Simulation summary

r²SCAN gives TiHf2N4 [#227] an enthalpy of formation of -1.7 eV per atom. r²SCAN predicts that Nb2Sr2O5 [#123] has an enthalpy of formation of -2.9 eV per atom. r²SCAN gives Zr2Be3O7 [#113] an enthalpy of formation of -3.2 eV per atom. r2SCAN+rVV10 predicts that Ga3SbAs2 [I-4m2] has an enthalpy of formation of -0.3 eV per atom. r2SCAN+rVV10 gives Sn4Pb2Ca3 [#65] an enthalpy of formation of -0.5 eV per atom. Measurements on ZnGeAs2 (I-42d) find a formation enthalpy of -73.2 kJ/mol. r²SCAN predicts that chalcopyrite ZnGeAs2 has an enthalpy of formation of -0.2 eV per atom. r2SCAN+U predicts that monoclinic perovskite MnBiO3 [#15] has an enthalpy of formation of -1.7 eV per atom. r²SCAN gives YScO4 [#2] (without spin polarization) an enthalpy of formation of -3.2 eV per atom. r²SCAN gives Pd5AgTe [P4/mmm] an enthalpy of formation of -0.2 eV per atom. r²SCAN predicts that BaSiBi2 [#4] has an enthalpy of formation of -0.4 eV per atom. r²SCAN gives Ru4C [#164] an enthalpy of formation of 0.1 eV per atom. r²SCAN gives GaFe3Ge2 [#191] an enthalpy of formation of -0.1 eV per atom.